First-principles data

LDA predicts that rhombohedral Br₂Sr₂Te (R3̄m, #166) (+2.25% uniaxial strain parallel to [0001]) (remark: without LO-TO splitting) has a maximum zone-center phonon frequency (no LO-TO splitting) of 163 cm^-1. r2SCAN predicts that hexagonal BaHgSn (P6̄m2, #187) (remark: without LO-TO splitting) has a maximum zone-center phonon frequency (no LO-TO splitting) of 139 cm^-1. PET-OMAD-S (machine-learned potential) predicts that cubic MgNZr₃ (Pm3̄m, #221) (remark: without LO-TO splitting) has a maximum zone-center phonon frequency (no LO-TO splitting) of 543 cm^-1. PBEsol gives tetragonal CuFePd₂ (P4/mmm, #123) (+0.75% uniaxial strain parallel to [001]) (remark: without LO-TO splitting) a maximum zone-center phonon frequency (no LO-TO splitting) of 254 cm^-1. PBEsol predicts that Zn6Te5O (Pm) (remark: without LO-TO splitting) has a maximum zone-center phonon frequency (no LO-TO splitting) of 449 cm^-1. r2SCAN predicts that rhombohedral AuCNO (R3̄, #148) (pressurized to 4 GPa) (remark: without LO-TO splitting) has a maximum zone-center phonon frequency (no LO-TO splitting) of 2173 cm^-1. PBEsol predicts that Rb2CaCd2Te4 (C2/m) (on the lattice of Cs2CaCd2Te4) (remark: without LO-TO splitting) has a maximum zone-center phonon frequency (no LO-TO splitting) of 185 cm^-1. HSE06 gives trigonal Ba₃HfO₉TiZr (P3m1, #156) (biaxially strained by +2% in the (0001) plane) (remark: without LO-TO splitting) a maximum zone-center phonon frequency (no LO-TO splitting) of 765 cm^-1.